formula  symmetry  system  theory  formation energy with Fermi level in mid gap [eV]
CuYS₂  Pnma  P-for-S substitution (P_S), site 4c at 0.46 0.25 0.75, in the growth that favours it most  r2SCAN with HSE06 band edges  1.05